Calculated properties

TaAs2 (space group C2/m) was studied in r2SCAN, where its ⟨d_NN⟩ (Ta site, 11-fold coordination) equals 2.862 Å.